Sn2InAu2 in No. 194; DFT-PBEsol; volume 23.4 Å³/atom
Zn2HgCdS4 in No. 42; Stillinger-Weber (force field); volume 22.2 Å³/atom
MoSTe in No. 156; rev-vdW-DF2; volume 21.4 Å³/atom
Ga2In3Sc2N7 in No. 107; DFT-PBEsol; volume 11.4 Å³/atom
Fe6N in P-31m; SevenNet-l3i5 (machine-learned potential); volume 10.8 Å³/atom
Cu12NbTi2 in No. 87, at 15 gigapascals; DFT-PBEsol; volume 11.4 Å³/atom
GaAlN2 in No. 156, uniaxially strained by -1.2% along [11-20]; DFT-HSE06; volume 10.8 Å³/atom
As2SeSBr2 in No. 6; rVV10; volume 26.6 Å³/atom